{"formula": "Ga3AlSe2S2Te2", "sg": "P1", "xc": "MS-PBEl", "median photon energy of the optical transitions [eV]": 5.421}
{"formula": "strontium zincate(10-10)", "sg": "P3121", "case": "d_slab = 6.5 Å", "xc": "r²SCAN", "electron affinity [eV]": 1.99}
{"formula": "Ni3Co8Ir", "sg": "P3m1", "xc": "PET-OMat-S (machine-learned potential)", "B0 [GPa]": 168}
{"formula": "Ag2Ca3(1 0 0)", "sg": "P4/mbm", "case": "d_slab = 4.0 Å", "xc": "PBEsol", "vacuum work function [eV]": 2.80}
{"formula": "AlGa4Sb5", "sg": "I-4", "xc": "PET-OMAD-S (machine-learned potential)", "lowest q = 0 optical phonon frequency ν_opt (minus sign if imaginary) [cm⁻¹]": 64.41}
{"formula": "TaTiC2", "sg": "P4mm", "case": "tungsten dopant on a tantalum site (site 1 of 3), 1 in every 12 substituted", "xc": "r²SCAN", "lattice parameter a [Å]": 3.113, "unit-cell parameter c [Å]": 13.16, "average of the 6 shortest interatomic distances from the doping site [Å]": 2.201, "per-atom volume change ΔV/V0 [%]": -0.379}
{"formula": "Ca2GeP2(1 0 0)", "sg": "Cmc21", "case": "d_slab = 3.8 Å", "xc": "HSE06", "calculated lowest direct band-gap energy E_dir [eV]": 1.454}
{"formula": "Cu4Pd8La", "sg": "C2/m", "case": "gold dopant on a palladium site (12-fold site), 1 in every 16 substituted", "xc": "PET-OMAD-S (machine-learned potential)", "substitutional energy [eV]": -0.17}
{"formula": "CuNiTe", "case": "(001) film, thickness ≈ 12 Å, indices referred to the ordered cell, Fe substituted for the outermost Cu", "xc": "LDA", "net spin moment [μB per atom]": 0.58}
{"formula": "Ni3Pt4Cr", "sg": "C2/m", "xc": "HSE06", "mean density of states in a window of roughly ±0.4 eV centred on EF [states/eV per atom]": 0.356, "electron spin polarization in an energy window around EF [%]": -25.95, "maximum local spin moment [Bohr magnetons]": 3.191}
{"formula": "Cu8Ru", "sg": "I4/mmm", "xc": "r²SCAN", "B0 [GPa]": 176}
{"formula": "ScMg12", "sg": "I4/mmm", "xc": "LDA", "remark": "doubtful: it includes the strain energy of another functional's geometry", "formation energy per atom [eV per atom]": 0.06}
{"formula": "Zr3C2Si", "sg": "P63/mmc", "case": "germanium dopant on a silicon site, 1 in every 8 substituted", "xc": "rVV10", "mean density of states in a window of roughly ±0.4 eV centred on EF [states/eV per atom]": 0.294}
{"formula": "Cd5S3Se2(1 0 0)", "sg": "Imm2", "case": "d_slab = 8.4 Å", "xc": "mTASK", "calculated lowest direct band-gap energy E_dir [eV]": 3.070}
{"formula": "WSc6Sb2(10-10)", "sg": "P-62m", "case": "d_slab = 13.1 Å", "xc": "HSE06", "remark": "doubtful: it includes the strain energy of another functional's geometry", "surface energy γ [J/m^2]": 1.00}
{"formula": "Al2Cu2PdFeHf2", "sg": "Pmm2", "xc": "PBEsol", "mean density of states in a window of roughly ±0.4 eV centred on EF [states/eV per atom]": 0.545, "maximum local spin moment [Bohr magnetons]": 1.316}
{"formula": "ruthenia", "sg": "P42/mnm", "xc": "r²SCAN", "lattice parameter a [Å]": 4.482, "unit-cell parameter c [Å]": 3.114, "lab value": "a = 4.51, c = 3.11 Å (tetragonal)"}
{"formula": "Y3C2(11-20)", "sg": "R-3m", "case": "d_slab = 5.4 Å", "xc": "AM05", "mean density of states in a window of roughly ±0.2 eV centred on EF [states/eV per atom]": 0.470}
{"formula": "AgEuSeF", "sg": "P4/nmm", "xc": "PBEsol", "formation energy per atom [eV per atom]": -2.00}
{"formula": "Zn2MgS3(0 1 0)", "sg": "Imm2", "case": "d_slab = 11.6 Å", "xc": "r²SCAN", "surface energy γ [J/m^2]": 0.54}
{"formula": "ZnCu2PdY4(11-20)", "sg": "R-3m", "case": "d_slab = 12.2 Å", "xc": "SOGGA", "mean density of states in a window of roughly ±0.2 eV centred on EF [states/eV per atom]": 0.801}
{"formula": "SnCdK2S4(1 0 0)", "sg": "I-42m", "case": "d_slab = 15.4 Å", "xc": "HSE06", "electron affinity [eV]": 3.38}
{"formula": "SnNi2Lu2", "sg": "P4/mbm", "xc": "PET-OMat-S (machine-learned potential)", "V/N [Å^3/atom]": 18.7}
{"formula": "Zr2ScMg(1 1 0)", "sg": "P4mm", "case": "d_slab = 11.1 Å", "xc": "r²SCAN+SOC", "vacuum work function [eV]": 3.55}
{"formula": "ZrHf3S5Se3", "sg": "P3m1", "case": "neutral antisite sulfur on the selenium sublattice (site 3 of 3), supercell size: 36 atoms, reference: pure elements", "xc": "r²SCAN+D3(BJ)", "ΔEf [eV]": -0.50}
{"formula": "Ni5PdFe4", "sg": "Pmmm", "case": "neutral nickel vacancy (site 2 of 3), supercell size: 40 atoms, reference: pure elements", "xc": "r²SCAN", "ΔEf [eV]": 2.00}
{"formula": "Pd2B", "sg": "Pnnm", "case": "Bi substituting for Pd, 1 in 16", "xc": "r²SCAN", "lattice parameter a [Å]": 4.678, "unit cell dimension b [Å]": 5.352, "unit-cell parameter c [Å]": 3.195, "average of the 3 shortest interatomic distances from the doping site [Å]": 2.593, "per-atom volume change ΔV/V0 [%]": 4.950}
{"formula": "Zn3AuPt2Y3", "case": "(10-10) film, film thickness ~13 Å", "xc": "PBEsol", "vacuum work function [eV]": 3.42}
{"formula": "AlAu2Hf(10-10)", "sg": "P63/mmc", "case": "d_slab = 11.4 Å", "xc": "r²SCAN", "remark": "doubtful", "mean density of states in a window of roughly ±0.2 eV centred on EF [states/eV per atom]": 0.451}
{"formula": "Ca2GaAl2", "sg": "C2/m", "xc": "HSE06", "mean density of states in a window of roughly ±0.4 eV centred on EF [states/eV per atom]": 0.346}
{"formula": "Ta3Nb2VC6", "sg": "P3m1", "case": "Sc substituting for Ta (site 2 of 3), 1 in 12", "xc": "r²SCAN", "remark": "doubtful: the cells may differ in a second way, such as a distortion that only some of them made, so their differences needn't come from the stated change", "substitutional energy [eV]": -1.02}
{"formula": "Au3Co2Ti3", "sg": "P-62m", "xc": "PET-OMat-S (machine-learned potential)", "lowest q = 0 optical phonon frequency ν_opt (minus sign if imaginary) [cm⁻¹]": 84.61}